Relaxed structures from a DFT study of Ge on Al's site next to Zr on Al's site in Al2O3 (R-3c)

They can include metastable forms and reference structures, such as a clean host or a free molecule. Learned potentials proposed many of the starting structures, and made any amorphous part.

A periodic cell (Al74GeO114Zr), relaxed in HSE06:
190
Lattice="4.7529 10.9763 -4.3267 7.1293 -9.6043 -4.3267 -11.8822 -1.372 -4.3267" pbc="T T T"
O -0.731 -1.484 -11.902
O 1.649 0.113 -11.891
O -0.918 1.37 -11.895
Al -0.002 -0.007 -11.055
Al -0.002 -2.748 -10.578
Al -2.374 1.374 -10.574
Al 2.376 1.372 -10.56
O 3.092 -2.867 -9.752
O 0.72 -1.27 -9.752
O 5.492 1.259 -9.752
O -1.654 2.872 -9.752
O 0.915 4.128 -9.752
O -1.644 -5.371 -9.728
O -3.818 -4.126 -9.74
O 0.912 -4.121 -9.736
O -1.65 -2.856 -9.736
O -4.026 -1.268 -9.744
O 5.492 -1.26 -9.748
O -1.462 -0.011 -9.748
O 3.301 0.002 -9.731
O -4.019 1.26 -9.73
O 0.727 1.256 -9.731
O 3.1 2.858 -9.731
O -3.823 4.123 -9.732
O -1.65 5.386 -9.736
Al -4.751 -5.488 -8.889
Al -0.001 -5.485 -8.885
Al -2.383 -1.374 -8.901
Al 2.371 -1.384 -8.916
Al 7.134 -1.376 -8.901
Al 4.765 2.746 -8.916
Al -4.733 2.754 -8.887
Al -0.009 2.754 -8.916
Al -2.375 6.859 -8.885
Al -4.752 -8.229 -8.395
Al -2.379 -4.118 -8.415
Al 2.371 -4.136 -8.421
Al -4.761 0.008 -8.419
Al -0.02 0.001 -8.417
Al 4.761 -0.017 -8.417
Al 9.507 0 -8.415
Al -2.392 4.131 -8.421
Al 2.386 4.132 -8.417
Al -4.757 8.232 -8.395
O 3.852 -1.455 -7.655
O -0.811 1.508 -7.655
O 4.087 4.064 -7.655
O -0.923 -9.604 -7.564
O -3.104 -8.345 -7.564
O -0.732 -6.751 -7.569
O -5.481 -6.748 -7.568
O -3.297 -5.486 -7.576
O 1.45 -5.497 -7.573
O -5.48 -4.237 -7.569
O -0.734 -4.231 -7.571
O 4.024 -4.244 -7.577
O 1.632 -2.691 -7.571
O -3.112 -2.639 -7.576
O 6.421 -2.646 -7.582
O -5.665 -1.383 -7.576
O -0.94 -1.371 -7.573
O 8.594 -1.375 -7.576
O 1.617 -0.225 -7.597
O -3.126 -0.122 -7.581
O 6.41 -0.128 -7.573
O -5.483 1.493 -7.571
O 4.138 1.513 -7.597
O 8.783 1.48 -7.571
O -3.312 2.752 -7.577
O 1.373 2.828 -7.597
O 6.266 2.76 -7.571
O -5.477 4.014 -7.565
O -0.771 4.047 -7.571
O 8.787 4.005 -7.573
O -7.851 5.606 -7.569
O -3.11 5.608 -7.573
O 1.658 5.615 -7.573
O -5.676 6.861 -7.568
O -0.922 6.867 -7.571
O -3.105 8.125 -7.569
Al -7.122 -6.862 -6.729
Al -2.383 -6.855 -6.728
Al 2.371 -6.866 -6.729
Al -4.754 -2.756 -6.731
Al 4.78 -2.767 -6.745
Al -0.024 -2.749 -6.733
Al 9.516 -2.738 -6.731
Al -7.102 1.411 -6.694
Al -2.411 1.359 -6.745
Al 7.145 1.354 -6.733
Al -4.756 5.496 -6.729
Al 0.007 5.511 -6.733
Al 4.758 5.524 -6.745
Al -2.37 9.607 -6.728
Zr 2.376 1.372 -6.403
Al 2.38 -9.604 -6.251
Al -4.756 -5.485 -6.251
Al 2.387 -1.52 -6.298
Al -2.405 -1.382 -6.261
Al 7.151 -1.391 -6.261
Al -0.135 2.809 -6.298
Al 4.875 2.828 -6.298
Al 2.381 6.889 -6.261
Al -0.001 -5.491 -6.247
Al 4.741 -5.493 -6.248
Al -7.111 -1.382 -6.217
Al -9.507 2.766 -6.217
Al -4.752 2.756 -6.248
Al -2.38 6.862 -6.247
Al 7.138 6.853 -6.248
O 3.327 -0.213 -5.54
O 0.527 1.341 -5.54
O 3.273 2.988 -5.54
O 3.112 -8.125 -5.409
O 0.936 -6.864 -5.426
O 5.668 -6.86 -5.399
O -1.656 -5.589 -5.422
O 3.105 -5.612 -5.405
O 7.851 -5.596 -5.387
O -8.776 -4.009 -5.399
O -4.026 -4.003 -5.409
O 0.723 -4.01 -5.403
O 5.493 -4.03 -5.412
O -6.207 -2.751 -5.401
O 3.318 -2.825 -5.421
O -1.462 -2.74 -5.418
O -8.776 -1.484 -5.399
O -4.042 -1.491 -5.413
O 0.73 -1.491 -5.4
O 5.537 -1.546 -5.404
O -6.397 0.114 -5.387
O -1.732 0.093 -5.404
O -8.586 1.375 -5.399
O -3.862 1.374 -5.412
O 5.679 1.378 -5.4
O -6.4 2.638 -5.399
O -1.73 2.655 -5.421
O -4.037 4.233 -5.405
O 0.719 4.23 -5.4
O 5.54 4.287 -5.421
O -1.459 5.495 -5.403
O 3.322 5.569 -5.404
O 0.733 6.752 -5.418
O 5.496 6.773 -5.412
O 3.105 8.361 -5.413
O 0.921 9.604 -5.409
Al 4.75 -8.234 -4.558
Al -2.376 -4.11 -4.574
Al 2.374 -4.138 -4.56
Al 4.821 -0.072 -4.577
Al -4.755 -0.002 -4.562
Al -0.098 -0.023 -4.577
Al -2.396 4.129 -4.56
Al 2.404 4.212 -4.576
Al 4.751 8.235 -4.562
Al -9.506 0 -4.543
Al 2.395 -6.855 -4.094
Al 4.755 -2.772 -4.091
Al -4.754 -2.742 -4.088
Al 0.01 -2.741 -4.092
Al -7.128 1.369 -4.068
Al -2.403 1.384 -4.091
Al -0.004 5.478 -4.092
Al 4.775 5.504 -4.091
Ge 2.376 1.372 -3.858
O 1.662 -5.368 -3.251
O -0.92 -4.092 -3.255
O 3.837 -4.125 -3.238
O 1.658 -2.859 -3.245
O -3.107 -2.846 -3.25
O -5.479 -1.262 -3.249
O -0.743 -1.263 -3.249
O 4.04 -1.277 -3.225
O 1.416 -0.055 -3.162
O -3.307 0.003 -3.242
O -5.481 1.259 -3.241
O -0.75 1.256 -3.225
O 4.091 1.254 -3.162
O -3.116 2.855 -3.238
O 1.62 2.917 -3.162
O -0.929 4.11 -3.245
O 3.838 4.137 -3.225
O 1.653 5.39 -3.249
Al -2.388 -1.366 -2.404
Al 2.396 -1.416 -2.367
Al -0.049 2.749 -2.367
Al -0.019 -0.011 -1.89
O 0.919 -1.378 -1.06
O -1.657 -0.11 -1.074
O 0.725 1.482 -1.073

A periodic cell (Al74GeO114Zr, charge -1, net moment 1 μB), relaxed in HSE06:
190
Lattice="4.7529 10.9763 -4.3267 7.1293 -9.6043 -4.3267 -11.8822 -1.372 -4.3267" pbc="T T T"
O -0.732 -1.483 -11.906
O 1.652 0.113 -11.893
O -0.912 1.369 -11.897
Al 0.004 -0.009 -11.064
Al -0.003 -2.753 -10.589
Al -2.371 1.374 -10.581
Al 2.376 1.372 -10.546
O 0.713 -1.28 -9.775
O 5.504 1.257 -9.775
O 0.911 4.138 -9.775
O -1.654 -5.372 -9.722
O -3.821 -4.119 -9.736
O 0.913 -4.127 -9.741
O -1.648 -2.859 -9.738
O 3.098 -2.869 -9.744
O -4.013 -1.268 -9.747
O 5.494 -1.263 -9.743
O -1.465 -0.011 -9.742
O 3.302 -0.013 -9.722
O -4.004 1.263 -9.725
O 0.714 1.262 -9.722
O -1.657 2.867 -9.744
O 3.112 2.866 -9.722
O -3.826 4.125 -9.732
O -1.654 5.388 -9.741
Al -4.746 -5.49 -8.896
Al -0.005 -5.495 -8.896
Al -2.39 -1.386 -8.898
Al 2.354 -1.416 -8.905
Al 7.147 -1.377 -8.898
Al -4.736 2.75 -8.89
Al 4.801 2.746 -8.905
Al -0.027 2.785 -8.905
Al -2.38 6.868 -8.896
Al -4.751 -8.229 -8.416
Al 2.375 -4.156 -8.413
Al -2.375 -4.123 -8.415
Al -4.746 0.012 -8.416
Al -0.055 -0.024 -8.428
Al 4.8 -0.036 -8.429
Al 9.511 0.004 -8.415
Al -2.41 4.137 -8.413
Al 2.383 4.175 -8.428
Al -4.757 8.233 -8.416
O -0.925 -9.602 -7.566
O -3.105 -8.348 -7.566
O -0.735 -6.756 -7.57
O -5.48 -6.75 -7.573
O -3.295 -5.486 -7.58
O 1.448 -5.512 -7.574
O -5.474 -4.243 -7.569
O -0.731 -4.238 -7.572
O 4.029 -4.241 -7.575
O 1.65 -2.738 -7.556
O -3.114 -2.648 -7.576
O 6.409 -2.639 -7.577
O -5.621 -1.397 -7.572
O -0.961 -1.395 -7.58
O 3.839 -1.406 -7.601
O 8.602 -1.373 -7.576
O 1.51 -0.388 -7.587
O -3.114 -0.116 -7.577
O 6.441 -0.136 -7.58
O -5.48 1.495 -7.574
O -0.761 1.493 -7.601
O 4.333 1.501 -7.587
O 8.788 1.486 -7.572
O -3.311 2.747 -7.575
O 6.298 2.798 -7.556
O 1.285 3.002 -7.587
O -5.469 4.016 -7.565
O 4.049 4.028 -7.601
O 8.802 4.01 -7.574
O -0.82 4.055 -7.556
O -7.848 5.613 -7.569
O -3.122 5.618 -7.574
O 1.648 5.645 -7.58
O -5.674 6.861 -7.573
O -0.929 6.867 -7.572
O -3.107 8.13 -7.57
Ge 2.376 1.372 -7.194
Al -7.119 -6.86 -6.726
Al -2.387 -6.86 -6.737
Al 2.371 -6.87 -6.727
Al -4.749 -2.762 -6.723
Al -0.01 -2.754 -6.735
Al 4.765 -2.759 -6.729
Al 9.519 -2.732 -6.723
Al -7.132 1.375 -6.738
Al -2.396 1.368 -6.729
Al 7.142 1.368 -6.735
Al -4.759 5.496 -6.726
Al -0.004 5.501 -6.735
Al 4.759 5.507 -6.729
Al -2.371 9.612 -6.737
Al 2.384 -9.602 -6.263
Al -4.759 -5.482 -6.262
Al -0.002 -5.495 -6.254
Al 2.375 -1.462 -6.259
Al -2.401 -1.387 -6.262
Al 7.154 -1.386 -6.262
Al -0.078 2.79 -6.259
Al 4.831 2.787 -6.259
Al -2.382 6.864 -6.254
Al 2.375 6.888 -6.262
Al 4.755 -5.498 -6.25
Al -7.125 -1.373 -6.241
Al -9.508 2.748 -6.241
Al -4.763 2.747 -6.249
Al 7.136 6.867 -6.25
O 3.117 -8.122 -5.415
O 0.935 -6.859 -5.417
O 5.677 -6.857 -5.399
O -1.654 -5.587 -5.416
O 3.109 -5.61 -5.405
O 7.859 -5.595 -5.395
O -8.783 -4.004 -5.399
O -4.029 -4.004 -5.411
O 0.719 -4.025 -5.399
O 5.493 -4.028 -5.41
O -1.468 -2.752 -5.421
O 3.316 -2.818 -5.416
O -6.202 -2.743 -5.396
O -8.784 -1.482 -5.411
O -4.034 -1.493 -5.41
O 0.702 -1.515 -5.397
O 5.54 -1.541 -5.4
O -6.399 0.107 -5.395
O -1.729 0.088 -5.4
O -8.584 1.366 -5.411
O -3.859 1.372 -5.41
O 5.713 1.366 -5.397
O -6.4 2.627 -5.399
O -1.722 2.652 -5.416
O -4.036 4.228 -5.405
O 0.713 4.265 -5.397
O 5.534 4.281 -5.416
O -1.469 5.504 -5.399
O 3.316 5.569 -5.4
O 0.727 6.763 -5.421
O 5.494 6.772 -5.41
O 3.101 8.355 -5.41
O 0.923 9.607 -5.411
O 3.28 -0.237 -5.319
O 0.53 1.393 -5.319
O 3.317 2.96 -5.319
Al 4.761 -8.233 -4.569
Al -2.382 -4.098 -4.572
Al 2.373 -4.134 -4.563
Al -9.506 0 -4.564
Al -4.758 -0.006 -4.57
Al -2.391 4.128 -4.564
Al 4.75 8.239 -4.569
Al -0.126 -0.061 -4.528
Al 4.868 -0.078 -4.528
Zr 2.376 1.372 -4.516
Al 2.386 4.255 -4.528
Al 2.411 -6.842 -4.086
Al 0.006 -2.757 -4.09
Al 4.755 -2.776 -4.081
Al -4.76 -2.742 -4.088
Al -7.128 1.368 -4.089
Al -2.406 1.386 -4.081
Al -0.015 5.488 -4.09
Al 4.779 5.505 -4.081
O -0.92 -4.107 -3.251
O -5.48 -1.265 -3.253
O 1.657 -5.367 -3.249
O 3.836 -4.133 -3.239
O 1.658 -2.862 -3.248
O -3.113 -2.841 -3.25
O -0.776 -1.295 -3.246
O 4.079 -1.317 -3.174
O 1.371 -0.078 -3.24
O -3.314 0.001 -3.243
O -0.804 1.241 -3.174
O 4.134 1.227 -3.239
O -5.482 1.259 -3.246
O -3.121 2.86 -3.239
O 1.622 2.967 -3.24
O -0.932 4.11 -3.248
O 3.853 4.191 -3.174
O 1.642 5.435 -3.246
Al -2.394 -1.367 -2.397
Al 2.38 -1.372 -2.412
Al -0.002 2.74 -2.412
Al -0.004 -0.004 -1.914
O 0.915 -1.373 -1.068
O -1.651 -0.119 -1.069
O 0.732 1.487 -1.084

A periodic cell (Al74GeO114Zr, charge -2), relaxed in HSE06:
190
Lattice="4.7529 10.9763 -4.3267 7.1293 -9.6043 -4.3267 -11.8822 -1.372 -4.3267" pbc="T T T"
O -0.738 -1.486 -11.894
O 1.619 0.072 -11.869
O -0.931 1.374 -11.893
Al 0.01 -0.003 -11.05
Al 2.376 1.372 -10.733
Al 0.014 -2.74 -10.574
Al -2.362 1.372 -10.578
O 3.088 -2.859 -9.753
O -4 -1.266 -9.75
O -1.644 2.871 -9.753
O -1.641 -5.346 -9.731
O -3.82 -4.111 -9.726
O 0.916 -4.125 -9.738
O -1.64 -2.846 -9.737
O 0.717 -1.28 -9.724
O 5.487 -1.256 -9.747
O -1.455 -0.008 -9.747
O 3.302 0.011 -9.739
O -3.998 1.262 -9.732
O 0.734 1.25 -9.739
O 5.502 1.261 -9.724
O 3.092 2.855 -9.739
O -3.818 4.111 -9.737
O 0.909 4.134 -9.724
O -1.654 5.385 -9.738
Al -4.751 -5.488 -8.879
Al 0.007 -5.501 -8.892
Al -2.363 -1.367 -8.895
Al 2.378 -1.354 -8.914
Al 7.117 -1.364 -8.895
Al -4.723 2.746 -8.888
Al 0.015 2.733 -8.914
Al 4.736 2.736 -8.914
Al -2.391 6.86 -8.892
Al -4.714 -8.24 -8.376
Al -2.369 -4.124 -8.415
Al 2.366 -4.125 -8.426
Al -4.746 -0.007 -8.421
Al 0.017 0.009 -8.406
Al 4.736 0.01 -8.406
Al 9.508 0.01 -8.415
Al -2.379 4.129 -8.426
Al 2.375 4.097 -8.406
Al -4.766 8.269 -8.376
O 3.852 -1.449 -7.652
O -0.805 1.504 -7.652
O 4.081 4.061 -7.652
O -5.482 -6.751 -7.564
O -0.721 -6.741 -7.567
O -3.294 -5.479 -7.567
O 1.456 -5.495 -7.577
O -5.477 -4.252 -7.567
O -0.727 -4.233 -7.578
O 4.008 -4.23 -7.575
O 1.632 -2.694 -7.573
O -3.082 -2.648 -7.571
O 6.415 -2.634 -7.579
O -5.568 -1.453 -7.591
O -0.933 -1.369 -7.572
O 8.586 -1.345 -7.571
O 1.63 -0.217 -7.56
O -7.491 -0.127 -7.578
O -3.113 -0.123 -7.579
O 6.405 -0.124 -7.572
O -5.429 1.51 -7.576
O 4.125 1.52 -7.56
O 8.782 1.487 -7.578
O -3.291 2.759 -7.575
O 1.373 2.813 -7.56
O 6.269 2.761 -7.573
O -5.468 4.02 -7.574
O -0.773 4.049 -7.573
O 8.783 4.008 -7.577
O -7.838 5.614 -7.567
O -3.11 5.602 -7.577
O 1.657 5.608 -7.572
O -5.672 6.859 -7.564
O -0.926 6.862 -7.578
O -3.101 8.111 -7.567
O -0.872 -9.61 -7.543
O -3.124 -8.299 -7.543
Al -7.12 -6.867 -6.735
Al -2.384 -6.868 -6.723
Al 2.366 -6.866 -6.735
Al -4.712 -2.792 -6.729
Al -0.022 -2.755 -6.736
Al 4.774 -2.754 -6.743
Al 9.526 -2.685 -6.729
Al -7.057 1.422 -6.721
Al -2.396 1.358 -6.743
Al 7.149 1.358 -6.736
Al -4.752 5.5 -6.735
Al 0.001 5.512 -6.736
Al 4.75 5.512 -6.743
Al -2.38 9.614 -6.723
Al -0.007 -5.502 -6.251
Al 4.724 -5.476 -6.25
Al 2.377 -1.509 -6.306
Al -7.034 -1.394 -6.266
Al -2.392 -1.385 -6.254
Al 7.148 -1.38 -6.254
Al -9.536 2.838 -6.266
Al -4.728 2.763 -6.25
Al -0.12 2.811 -6.306
Al 4.871 2.813 -6.306
Al 7.133 6.829 -6.25
Al -2.385 6.873 -6.251
Al 2.373 6.88 -6.254
Al 2.365 -9.594 -6.247
Al -4.757 -5.503 -6.247
Zr 2.376 1.372 -6.19
O 3.324 -0.235 -5.507
O 0.511 1.354 -5.507
O 3.293 2.996 -5.507
O 3.114 -8.121 -5.411
O 0.931 -6.873 -5.426
O 5.642 -6.833 -5.41
O -1.656 -5.596 -5.42
O 3.092 -5.61 -5.41
O 7.848 -5.584 -5.375
O -8.786 -4.046 -5.41
O -4.022 -4.018 -5.41
O 0.715 -4.03 -5.405
O 5.489 -4.019 -5.411
O -6.186 -2.767 -5.404
O -1.473 -2.764 -5.423
O 3.308 -2.826 -5.422
O -8.701 -1.593 -5.401
O -4.027 -1.497 -5.4
O 0.702 -1.529 -5.43
O 5.535 -1.537 -5.405
O -6.383 0.111 -5.375
O -1.722 0.091 -5.405
O -3.849 1.371 -5.411
O 5.725 1.372 -5.43
O -8.529 1.493 -5.401
O -6.362 2.646 -5.41
O -1.725 2.664 -5.422
O -4.028 4.243 -5.41
O 0.701 4.272 -5.43
O 5.546 4.278 -5.422
O -1.471 5.511 -5.405
O 3.316 5.561 -5.405
O 0.719 6.773 -5.423
O 5.488 6.763 -5.411
O 3.093 8.351 -5.4
O 0.907 9.607 -5.41
Al -9.506 0 -5.3
Al 4.76 -8.22 -4.565
Al -2.379 -4.131 -4.569
Al 2.363 -4.143 -4.561
Al -4.753 -0.002 -4.552
Al -0.072 -0.043 -4.566
Al 4.826 -0.041 -4.566
Al -2.394 4.14 -4.561
Al 2.375 4.2 -4.566
Al 4.751 8.233 -4.552
Al 2.389 -6.865 -4.1
Al 4.755 -2.768 -4.097
Al -4.763 -2.747 -4.088
Al -0.009 -2.747 -4.094
Al -2.398 1.381 -4.097
Al 0.002 5.497 -4.094
Al 4.772 5.502 -4.097
Al -7.156 1.342 -4.049
Ge 2.376 1.372 -3.453
O -0.927 -4.104 -3.252
O -0.851 -1.313 -3.265
O 1.259 -0.31 -3.252
O 1.479 3.181 -3.252
O 1.665 5.509 -3.265
O 1.658 -5.39 -3.248
O 3.839 -4.135 -3.247
O -3.129 -2.868 -3.244
O 1.645 -2.914 -3.25
O -5.475 -1.268 -3.24
O 4.052 -1.291 -3.229
O -3.32 0.009 -3.241
O -5.482 1.262 -3.237
O -0.768 1.252 -3.229
O -3.124 2.859 -3.247
O -0.97 4.148 -3.25
O 3.844 4.155 -3.229
Al 2.383 -1.461 -2.394
Al -2.438 -1.384 -2.403
Al -0.08 2.782 -2.394
Al -0.067 -0.073 -1.939
O -1.68 -0.12 -1.077
O 0.594 1.471 -1.074
O 0.911 -1.388 -1.048

A periodic cell (Al74GeO114Zr), relaxed in DD-r2SCAN (32.2% exact exchange):
190
Lattice="4.7188 10.8976 -4.2966 7.0782 -9.5354 -4.2966 -11.797 -1.3622 -4.2966" pbc="T T T"
O -0.725 -1.473 -11.819
O 1.637 0.111 -11.806
O -0.91 1.36 -11.811
Al -0.002 -0.008 -10.975
Al -0.002 -2.728 -10.503
Al -2.357 1.364 -10.499
Al 2.359 1.362 -10.485
O -1.632 -5.333 -9.659
O -3.791 -4.098 -9.671
O 0.905 -4.092 -9.667
O -1.638 -2.835 -9.666
O 3.07 -2.846 -9.683
O -3.997 -1.26 -9.675
O 0.715 -1.263 -9.683
O 5.454 -1.252 -9.679
O -1.452 -0.011 -9.679
O 3.277 0.002 -9.661
O 0.722 1.247 -9.661
O -3.989 1.251 -9.661
O 5.454 1.25 -9.683
O 3.078 2.837 -9.661
O -1.641 2.85 -9.683
O -3.796 4.094 -9.663
O 0.908 4.098 -9.683
O -1.637 5.348 -9.667
Al 2.354 -1.375 -8.851
Al -0.009 2.735 -8.851
Al 4.732 2.726 -8.851
Al -4.716 -5.45 -8.825
Al -0.001 -5.446 -8.821
Al -2.366 -1.364 -8.836
Al 7.083 -1.367 -8.836
Al -4.699 2.734 -8.823
Al -2.357 6.809 -8.821
Al -2.361 -4.089 -8.355
Al 2.354 -4.107 -8.362
Al -4.727 0.008 -8.36
Al -0.019 0.001 -8.357
Al 4.727 -0.017 -8.357
Al 9.439 -0.001 -8.355
Al -2.375 4.101 -8.362
Al 2.369 4.102 -8.357
Al -4.718 -8.17 -8.336
Al -4.722 8.173 -8.336
O 3.826 -1.447 -7.6
O -0.807 1.496 -7.6
O 4.058 4.037 -7.6
O -0.916 -9.535 -7.51
O -3.082 -8.285 -7.51
O -5.441 -6.7 -7.514
O -0.727 -6.703 -7.514
O 1.441 -5.458 -7.518
O -3.273 -5.447 -7.522
O -5.44 -4.206 -7.515
O -0.73 -4.201 -7.517
O 3.996 -4.214 -7.524
O 1.62 -2.674 -7.517
O -3.091 -2.621 -7.522
O 6.375 -2.629 -7.527
O -5.627 -1.372 -7.521
O -0.933 -1.362 -7.518
O 8.534 -1.367 -7.522
O 1.603 -0.227 -7.542
O -3.105 -0.121 -7.527
O 6.364 -0.127 -7.518
O -5.446 1.482 -7.518
O 4.113 1.502 -7.542
O 8.721 1.469 -7.517
O -3.288 2.732 -7.523
O 6.224 2.74 -7.517
O 1.361 2.811 -7.542
O -5.438 3.986 -7.51
O -0.767 4.02 -7.517
O 8.724 3.977 -7.518
O -7.794 5.565 -7.515
O -3.088 5.567 -7.518
O 1.646 5.575 -7.518
O -5.634 6.812 -7.514
O -0.914 6.818 -7.517
O -3.083 8.067 -7.514
Al -7.071 -6.813 -6.68
Al -2.365 -6.806 -6.678
Al 2.354 -6.817 -6.68
Al -4.72 -2.737 -6.681
Al -0.024 -2.729 -6.684
Al 4.747 -2.748 -6.695
Al 9.448 -2.72 -6.681
Al -2.395 1.349 -6.695
Al 7.094 1.344 -6.684
Al -4.722 5.456 -6.68
Al 0.007 5.472 -6.684
Al 4.725 5.485 -6.695
Al -2.353 9.537 -6.678
Al -7.052 1.401 -6.645
Al 2.37 -1.512 -6.253
Zr 2.359 1.362 -6.348
Al -0.136 2.789 -6.253
Al 4.843 2.809 -6.253
Al 2.363 -9.535 -6.207
Al 0 -5.452 -6.203
Al 4.707 -5.455 -6.203
Al -4.721 -5.446 -6.207
Al -7.061 -1.373 -6.173
Al -2.388 -1.373 -6.217
Al 7.101 -1.382 -6.217
Al -9.438 2.745 -6.173
Al -4.718 2.737 -6.203
Al -2.363 6.813 -6.203
Al 2.364 6.841 -6.217
Al 7.088 6.804 -6.203
O 3.307 -0.223 -5.497
O 0.512 1.333 -5.497
O 3.257 2.976 -5.497
O 3.09 -8.068 -5.37
O 0.929 -6.816 -5.386
O 5.627 -6.812 -5.36
O 3.083 -5.571 -5.366
O -1.644 -5.549 -5.382
O -8.712 -3.981 -5.36
O -3.996 -3.975 -5.37
O 0.719 -3.982 -5.364
O 5.455 -4.004 -5.373
O 3.295 -2.808 -5.383
O -6.163 -2.732 -5.362
O -1.452 -2.72 -5.378
O -8.713 -1.473 -5.359
O -4.013 -1.48 -5.374
O 0.725 -1.48 -5.36
O 5.501 -1.537 -5.364
O -1.722 0.09 -5.364
O -8.525 1.364 -5.359
O -3.836 1.363 -5.373
O 5.637 1.368 -5.36
O -6.354 2.619 -5.36
O -1.72 2.637 -5.383
O -4.008 4.202 -5.366
O 0.715 4.198 -5.361
O 5.502 4.257 -5.383
O -1.449 5.455 -5.364
O 3.298 5.532 -5.364
O 0.729 6.704 -5.378
O 5.458 6.727 -5.373
O 3.084 8.301 -5.374
O 0.914 9.534 -5.37
O 7.797 -5.557 -5.35
O -6.352 0.112 -5.35
Al 4.716 -8.175 -4.524
Al -2.358 -4.08 -4.54
Al 2.358 -4.11 -4.526
Al 4.788 -0.074 -4.544
Al -9.438 0 -4.507
Al -4.721 -0.003 -4.528
Al -0.099 -0.024 -4.544
Al -2.379 4.099 -4.526
Al 2.388 4.184 -4.544
Al 4.717 8.176 -4.528
Al 2.379 -6.805 -4.065
Al 4.721 -2.753 -4.062
Al -4.72 -2.722 -4.059
Al 0.011 -2.722 -4.063
Al -2.386 1.374 -4.062
Al -0.004 5.437 -4.063
Al 4.742 5.465 -4.062
Al -7.077 1.359 -4.039
Ge 2.359 1.362 -3.826
O 1.651 -5.33 -3.227
O -0.912 -4.062 -3.231
O 3.811 -4.096 -3.214
O -3.084 -2.824 -3.226
O 1.646 -2.836 -3.221
O -5.441 -1.254 -3.225
O -0.734 -1.253 -3.224
O 4.011 -1.269 -3.2
O -3.282 0.003 -3.218
O -0.745 1.246 -3.2
O -5.442 1.25 -3.217
O -3.094 2.833 -3.214
O -0.92 4.078 -3.221
O 3.811 4.108 -3.2
O 1.641 5.348 -3.224
O 1.414 -0.044 -3.138
O 4.049 1.247 -3.138
O 1.614 2.883 -3.138
Al -2.37 -1.355 -2.385
Al 2.379 -1.405 -2.349
Al -0.047 2.728 -2.349
Al -0.019 -0.01 -1.876
O 0.913 -1.367 -1.053
O -1.644 -0.109 -1.065
O 0.721 1.47 -1.063
